| formula | symmetry | theory | modulus of rigidity (G) [GPa] | Young's modulus of elasticity [GPa] |
|---|---|---|---|---|
| ScIr3B | Pm-3m | DFT-r2SCAN | 132 | 338 |